Computed values

| Compound | System | Method | Remark | Adsorption energy (negative if bound) [eV] |
|---|---|---|---|---|
| HfCl<sub>4</sub>/a-SiO<sub>2</sub> with 4.1 surface OH groups per nm² | coverage 0.69 × 10¹⁴ cm⁻², molecular state | r2SCAN+rVV10 | this method missed its lab check; distant slab atoms move, so it may depend on the cell's size; one small patch, and a learned potential made the glass; the surface is metastable, as it has a lower form | -1.33 |